Simulation summary

Formula; Space group; Case; Method; Remark; Result
β-Si3N4(0001) slab capped with 6.0 OH/nm² and 6.0 NH/nm²; -; etch step (*N)2(*NH)SiF + HF(g) → (*N)(*NH)SiF2 + *NH (HF breaking the Si-N back bond (to *N), with a neighbouring group of the surface as the proton's relay), lateral cell size: 1.50 nm²; transition-state theory on r²SCAN+rVV10; "this method missed its lab check on barriers; a higher saddle may lie on the way; a lower path may exist; the surface is metastable, as it has a lower form"; "log10 of the rate of crossing the barrier in s⁻¹ (from the gas at 1 Torr, per free site, 25 °C) -24.8; log10 of the rate of crossing the barrier in s⁻¹ (from the gas at 1 Torr, per free site, 250 °C) -13.0; log10 of the rate of crossing the barrier in s⁻¹ (from the gas at 1 Torr, per free site, 600 °C) -6.6; log10 of the rate constant of crossing the barrier in s⁻¹ (from the adsorbed state, 25 °C) -24.6; log10 of the rate constant of crossing the barrier in s⁻¹ (from the adsorbed state, 250 °C) -8.6; log10 of the rate constant of crossing the barrier in s⁻¹ (from the adsorbed state, 600 °C) -0.1"
bare (100) face of Ta; -; recoil ejection of Ta from the surface, outermost Ta atom (9 Ta–Ta bonds to the surface) given a recoil energy of 9.841 eV along the outward normal, 0.87 nm² cell, 0 K, single trajectory; r²SCAN molecular dynamics; -; "magnetic moment within the Ta's atomic spheres (at 16.53 fs) 0.00 μB; magnetic moment within the Ta's atomic spheres (at 35.06 fs) 1.48 μB; magnetic moment within the Ta's atomic spheres (at 52.64 fs) 1.88 μB; magnetic moment within the Ta's atomic spheres (at 77.42 fs) 2.08 μB; magnetic moment within the Ta's atomic spheres (at 107.81 fs) 2.20 μB; magnetic moment within the Ta's atomic spheres (at 143.53 fs) 2.24 μB"
H3PO4-mediated Ga–N bond scission in the GaN model cluster Ga(NH2)2(NH3)-NHGa(NH2)2(NH3) in water; -; 3 additional explicit H₂O, etchant at 1 mol L⁻¹, path starting with binding of the new group at the metal center; PBE0-D3(BJ)/SMD//B3LYP-D4; "this method missed its lab check; includes the metal's uptake of water; the metal may hold too few waters; forms with a further bridge, which can be much lower, were left out"; "Gibbs energy of the reactant complex relative to the separated reactants (25 °C) -244.0 kJ/mol; Gibbs energy of the first transition state relative to the separated reactants (Ga-O forms, 25 °C) -223.7 kJ/mol; Gibbs energy of the intermediate relative to the separated reactants (with the bond whole and a new group other than water on the metal, 25 °C) -272.9 kJ/mol; Gibbs energy of the second transition state relative to the separated reactants (Ga-N breaks, 25 °C) -233.6 kJ/mol; Gibbs energy of the product complex relative to the separated reactants (25 °C) -272.3 kJ/mol"
the reaction Me-amd* → CH3NC(CH3)NCH2* + H* on Ru(10-15) precovered with 3.0 O per nm²; -; 1.35 nm² cell, Me-amd: N,N'-dimethylacetamidinate; rev-vdW-DF2; not checked against measurements; reaction energy (each species adsorbed separately) -0.11 eV
4H-SiC; P63mc; vanadium (V, which isn't a vacancy) on Si's site next to interstitial C, 4H polytype, charge 0, spin 1/2, on the quasi-cubic site of Si, about Cs symmetry, nucleus: Si with 4 C at 1.86 to 1.90 Å, 2.96 Å from the atom with the most spin, mean of 2 alike; DD-PBE0 on HSE06 geometries; -; net spin on the atom (in its Voronoi cell) 0.011 electrons
α-Al2O3; R-3c; Y on Al's site next to interstitial O, charge +2, spin 1, about C1 symmetry, nucleus: Al with 6 O at 1.80 to 2.04 Å, 3.19 Å from the atom with the most spin; HSE06 hybrid DFT; -; "quadrupole coupling eQVzz/h of ²⁷Al -5.60 MHz; field-gradient asymmetry η 0.76; net spin on the atom (in its Voronoi cell) 0.011 electrons; net s spin on the atom (in its PAW sphere) 0.002 electrons; net p spin on the atom (in its PAW sphere) 0.007 electrons; net d spin on the atom (in its PAW sphere) 0.006 electrons"
V_O with added Cl near the a-HfO2/a-InGaZnO4 interface; -; a-HfO2 side of interface 1, d = 5.7 Å; HSE06 hybrid DFT; "one site in one model; a lower structure may be missing; includes a wider rearrangement of the stack; not checked against measurements"; binding energy (positive if bound) relative to a free Cl atom (Fermi level at the CBM of amorphous InGaZnO4) 2.05 eV
magnesium oxide (MgO); Fm-3m; substitutional vanadium on the magnesium site, charge +2, spin 1/2, about D4h symmetry; HSE06 hybrid DFT; -; "net spin on all the Mg atoms 0.00 electrons; net spin on all the O atoms 0.03 electrons; net spin on all the V atoms 0.96 electrons"
an extra Ni atom in amorphous SiOₓ with x = 1.75; -; charge +2, Fermi level at mid-gap, mean over cells' lowest sites; r2SCAN meta-GGA; "not checked against measurements; the glass is a bond-switching model"; "solution energy (against bulk Ni) 5.40 eV; solution energy (against a free Ni atom) 0.81 eV"
amorphous oxide with a metal composition of In:Ga:Zn = 1:4:1; -; "Ga atom (bonded to 4 O; 3.77 Å from the defect) at an O vacancy with one H 2.6 Å away (charge -1; as H on metal; the missing O was bonded to 1 In and 2 Ga; the metals nearest to the vacant site are Ga at 1.4 Å, In at 1.9 Å, Ga at 2.1 Å, Zn at 3.1 Å and Ga at 3.4 Å)"; r2SCAN meta-GGA; "not checked against measurements; a learned potential made the glass; metals trap two of the electrons, and in HSE06 such forms are almost never as stable as charge +1; without the cell's charged background, about 0.2 eV higher per unit of positive charge; with the core hole its sign may differ"; "initial-state Ga 1s binding-energy shift (relative to its element's mean in the defect-free film) 0.05 eV; initial-state Ga 1s binding-energy shift (relative to the same atom without the defect) 0.08 eV"
hafnium oxide (HfO2); Pca2_1; silicon–titanium complex (SiHf–TiHf), charge +1, spin 1/2, about C1 symmetry, nucleus: Hf with 7 O at 2.08 to 2.25 Å, 3.64 Å from the atom with the most spin; PBEsol on HSE06 geometries; "a lower, rearranged state exists; the electron may be partly the host's own"; net spin on the atom (in its Voronoi cell) -0.001 electrons
Ni2Al3 intermetallic; P-3m1; substitutional chromium on the nickel site (CrNi), chemical potentials bounded by the elemental phases or spontaneous vacancy formation, competing compounds not considered; r2SCAN meta-GGA; not checked against measurements; "solution energy (Ni-rich, Cr from bulk Cr) 2.34 eV; solution energy (Al-rich, Cr from bulk Cr) 0.75 eV"
amorphous oxide with a metal composition of In:Ga:Zn = 3:1:1; -; "O atom (bonded to 1 In, 1 Ga and 1 Zn; 2.78 Å from the defect) at an O vacancy (charge +2; the missing O was bonded to 2 In and 2 Zn; nearest metals In at 2.0 Å, In at 2.2 Å, Zn at 2.6 Å, Zn at 2.9 Å and Zn at 3.1 Å)"; HSE06 on r²SCAN geometries; "such values missed their lab check; a learned potential made the glass; includes a lasting rearrangement of the glass; the sign means little, as η is near 1"; quadrupole coupling C_Q of ¹⁷O 4.62 MHz
molybdenum silicide (MoSi2); I4/mmm; vacancy-mediated migration of palladium, replacing silicon, with a silicon-site vacancy as its partner; RPBE on r²SCAN geometries; "the same calculation in r2SCAN missed its lab check; may not be converged with the cell's size; an upper bound"; activation energy of diffusion at a fixed vacancy concentration 0.78 eV
InSb:O (F-43m, N_O = 9.0×10²⁰ cm⁻³, 6.25% of Sb sites); -; without spin-orbit coupling, r2SCAN+rVV10 cell size and shape kept as before doping, periodically spaced neutral dopants; HSE06 on r²SCAN geometries; "not checked against measurements; its carriers are neither clearly free nor bound"; "shift of the valence band edge on doping (aligned at the host's cores) -0.139 eV; spectral weight kept by the valence band edge 79 %; share of the valence band edge on O 1.5 %"
regular Si-Si bond with an added F atom near the SiO2/relaxed Si0.25Ge0.75(001) interface; -; within Si0.25Ge0.75, 0.7 Å from interface no. 2; HSE06 hybrid DFT; "one site in one model; not checked against measurements"; binding energy (positive if bound) relative to interstitial F 8.6 Å into the Si0.25Ge0.75 (Fermi level at the VBM of Si0.25Ge0.75) 1.40 eV
SiCl(CH3)3 + SiF2 → CH3SiCl(CH3)SiF2CH3 (insertion, gas phase); -; -; transition-state theory with Eckart tunneling on PW6B95-D3(BJ)//ωB97X-D3(BJ); "the same calculation in ωB97M-V missed its lab check on rates; may be far slower at low pressure"; "log10 of the rate constant in cm³ molecule⁻¹ s⁻¹ (100 °C, high-pressure limit) -34.2; log10 of the rate constant in cm³ molecule⁻¹ s⁻¹ (200 °C, high-pressure limit) -30.1; log10 of the rate constant in cm³ molecule⁻¹ s⁻¹ (300 °C, high-pressure limit) -27.4; log10 of the rate constant in cm³ molecule⁻¹ s⁻¹ (400 °C, high-pressure limit) -25.5"
bare Al(111); -; "C atom (bonded to 3 H and C; one of 4 alike) of intact adsorbed Si(OEt)4, coverage 0.91 per nm²"; PBEsol ΔSCF on r²SCAN+rVV10 geometries; "its lab check passed, but had no case like this; the hole is probably overscreened in this small cell; a charge-transfer final state, so the main line may lie higher"; core-level C 1s binding energy (from the Fermi level, calibrated to one measured line) 286.33 eV
amorphous oxide with a metal composition of In:Ga:Zn = 4:1:1; -; O atom (bonded to 4 In at 2.09 to 2.15 Å), quenched sample no. 7, free of defects; r2SCAN meta-GGA; "such values missed their lab check; a learned potential made the glass"; "quadrupole coupling C_Q of ¹⁷O 1.65 MHz; field-gradient asymmetry η 0.89"
ZrO2(-111) (monoclinic, hydroxylated, bridging OH at 4.5 nm⁻²); -; "surface Zr atom (bonded to 5 O, and to O of the adsorbate; 1.2 Å below the adsorbate-free surface's top heavy atom) beside intact adsorbed CF3COOH, 0.75 nm⁻² coverage"; PBEsol ΔSCF on r²SCAN+rVV10 geometries; "its lab check passed, but had no case like this; its calibration, in a metal, may not carry over; at best metastable, as a reacted form is lower; a bond of the surface opens; less sure for a transition metal in a compound"; core-level Zr 3d5/2 binding energy (from the vacuum level of the adsorbate-free surface, calibrated to one measured line) 186.10 eV
V_Ga near the interface of SiO2 with the (1-100) face of GaN; -; GaN side of interface 2, depth 4.3 Å, 4 N first neighbours; HSE06 hybrid DFT; one site in one model; "net spin moment (charge state 0) 3 μB; shortest distance across the vacancy, N-N (charge state 0) 3.44 Å; largest Hirshfeld spin of one atom, on N (charge state 0) 0.74 μB"
hafnium zirconium oxide (HfZrO4); Pc; tungsten–yttrium complex (WHf–YHf), polar orthorhombic phase, Hf and Zr in alternate (001) planes, charge -1, spin 1, about C1 symmetry, nucleus: Zr with 7 O at 2.05 to 2.24 Å, 3.43 Å from the atom with the most spin; HSE06 hybrid DFT; -; "net spin on the atom (in its Voronoi cell) 0.006 electrons; net s spin on the atom (in its PAW sphere) 0.003 electrons; net d spin on the atom (in its PAW sphere) 0.004 electrons"
wurtzite AlN; P6_3mc; zirconium–vacancy complex (ZrAl–VAl), charge -1, spin 1/2, about C1 symmetry, nucleus: N with 3 Al at 1.87 to 1.89 Å, with the most spin; HSE06 hybrid DFT; -; "isotropic ¹⁴N hyperfine coupling a 29.0 MHz; axial ¹⁴N hyperfine coupling b (A∥ = a + 2b) 37.8 MHz; quadrupole coupling eQVzz/h of ¹⁴N 5.54 MHz; field-gradient asymmetry η 0.03; net spin on the atom (in its Voronoi cell) 0.837 electrons; net s spin on the atom (in its PAW sphere) 0.021 electrons"
amorphous oxide with a metal composition of In:Ga:Zn = 1:2:1; -; "O atom (bonded to 1 In and 2 Ga; 3.92 Å from the defect) at interstitial H (charge +1; as a hydroxyl; nearest metals Ga at 2.4 Å, Ga at 2.5 Å, In at 2.6 Å, Ga at 2.7 Å and In at 3.0 Å)"; r2SCAN meta-GGA; "not checked against measurements; a learned potential made the glass; without the cell's charged background, about 0.2 eV higher per unit of positive charge; with the core hole its sign may differ"; "initial-state O 1s binding-energy shift (relative to its element's mean in the defect-free film) 0.04 eV; initial-state O 1s binding-energy shift (relative to the same atom without the defect) 0.12 eV"
bixbyite In2O3; -; gallium–nitrogen complex (GaIn–NO), charge +3, spin 1, on the In site with 6 O at a mean 2.19 Å, about C1 symmetry, nucleus: In with 6 O at 2.09 to 2.48 Å, 3.36 Å from the atom with the most spin; HSE06 hybrid DFT; "the ground state is unsure; the isotropic part lacks core polarization"; "isotropic ¹¹⁵In hyperfine coupling a 1.91 MHz; axial ¹¹⁵In hyperfine coupling b (A∥ = a + 2b) 2.76 MHz"
a-InGaO (In:Ga = 1:2); -; "In atom (bonded to 6 O; to 5 O without the defect; 3.27 Å from the defect) at an O vacancy holding one H (charge -1; as H on metal; the missing O was bonded to 1 In and 2 Ga; nearest metals Ga at 1.5 Å, In at 1.6 Å, Ga at 2.3 Å, Ga at 3.3 Å and In at 3.4 Å)"; LAK on r²SCAN geometries; "such values missed their lab check, which had only other elements; a learned potential made the glass; metals trap two of the electrons, and in HSE06 such forms are almost never as stable as charge +1"; quadrupole coupling C_Q of ¹¹⁵In -379 MHz
substitutional Sn replacing one Si atom at a depth of 0.3 Å beneath the Si-terminated C49-TiSi2(021) surface; -; a < c < b axis convention; RPBE on rescaled rev-vdW-DF2 geometries; "the same calculation in rev-vdW-DF2 missed its lab check on pure metals; the real surface would probably be partly covered by its own adatoms"; "substitution energy (Sn taken from solid α-Sn, Si returned to solid Si) -0.39 eV; segregation energy (from the like site 5.1 Å deep, negative if this site is favored) -1.75 eV"
hydrogen interstitial defect in a-Ga-Zn-O, Ga/Zn = 1/2; -; realization no. 6 of the 156-atom cell; HSE06 (relaxed in HSE06); "a learned potential made the glass; the activation energy is too high, to judge by measurements"; long-range migration barrier from the deepest site (charge +1) 1.19 eV
free film of body-centred tetragonal (P42/mnm) ZnO; -; water chemical potential of -1.0 eV referenced to the isolated H2O molecule at 0 K, from bulk and surface energies alone; LDA on r²SCAN+rVV10 geometries; "the same calculation in r2SCAN+rVV10 missed its lab check; rough under about 2 nm"; thickness below which it is more stable than the wurtzite (P63mc) phase (at that phase's density) 0.53 nm
Zn2SnO4 (P4122) with 12.5% of the Sn sites occupied by Sb (1.5×10²¹ cm⁻³); -; periodically doped with neutral impurities, r2SCAN cell parameters from before doping, excluding SOC; r2SCAN meta-GGA; not checked against measurements; "Fermi level above the conduction band edge (undoped host with as many electrons in rigid bands) 1.380 eV; density of states at the Fermi level (undoped host with as many electrons in rigid bands) 2.2e+21 per eV per cm³"
an As vacancy near the interface of Al2O3 on In-terminated InAs(001); -; 2.0 Å into the InAs from interface 1, the upper cation-terminated (001) face of InAs against Al2O3, at a site bonded to 4 In, Fermi level at the VBM of InAs, against grey As; r2SCAN meta-GGA; "one site in one model; includes a wider rearrangement of the stack; the defect moves or rebonds away from this site; not converged with the cell's size; not checked against measurements"; formation energy (charge +2) 1.12 eV
the aqueous equilibrium [WO3(OH)]⁻ + C6H6O ⇌ [WO2(C6H5O)(OH)2]⁻; -; ligand, in any protonation state: phenolate; r²SCAN-D4/SMD//B3LYP-D4 with no outer waters; not checked against measurements, and ωB97M-V/SMD's mean absolute error on binding constants is 9.3 log units; log10 of the equilibrium constant at 25 °C -3.2